Crystal	System	Method	Remark	Result
amorphous TiO2 film surface with an areal OH density of 4.1/nm²	reaction Ru(tmm)(CO)3 → Ru(tmm)(CO)2* + CO (Ru(tmm)(CO)3 = tricarbonyl(trimethylenemethane)ruthenium) at a full inhibitor layer of aniline (bound by aniline + OH* → C6H6N* + H2O; 2.7 per nm²), 1.46 nm² supercell	HSE06-D3(BJ)//r2SCAN+rVV10	not checked against measurements; one patch of a glass that a learned potential made	reaction energy (from the separated reactants to the adsorbed products) 0.49 eV; reaction energy (from the separated reactants to the separated products) 0.53 eV
the reaction SiO* → O* + Si* on Ru(10-11)	-	optB88-vdW//rev-vdW-DF2	the same calculation in rev-vdW-DF2 missed its lab check	activation barrier from the adsorbed reactant 0.47 eV; energy of the transition state relative to the gas-phase reactant -2.88 eV
dissociative attachment process e + SnOCl → Cl + SnO⁻ in the gas phase	-	ωB97M-V//ωB97X-D3(BJ)	not checked against measurements	thermochemical threshold energy at 0 K 1.36 eV
gas-phase dissociative ionization e⁻ + BBr3(SMe2) → BBr2(SMe2)⁺ + Br + 2 e⁻	-	ωB97M-V//ωB97X-D3(BJ)	not checked against measurements	thermochemical threshold energy at 0 K 9.52 eV